Formula  Space group  System  Method  Theoretical bandgap [eV]
PbHfGe2O8  Pmmm  constrained to the HfSnGe2O8 lattice  GW (G₀W₀@PBEsol)  2.14
TcKRb2O4  I-4  -  r²SCAN0  3.19
Sr2AlNbO6  Fm-3m  -  LDA (VWN)  3.08
Ca3NSb  Pm-3m  at 4.5 GPa  WC  0.22
SnSc2GeO7  Cm  -  hybrid DFT (HSE06)  5.39
Nb3VP4  P3m1  on the lattice of Hf3VP4  DFT (r2SCAN)  0.00
MnNiCu2  I4/mmm  on the lattice of MnPtCu2  HISS  0.00
eta-Mn3N2  I4/mmm  under uniaxial strain of -2.4% in the [001] direction  DFT (r2SCAN)  0.00